HfVPd10 [C2/m, no. 12]
functional: PET-OMat-S (machine-learned potential)
remark: without LO-TO splitting
highest Γ-point phonon frequency: 220 1/cm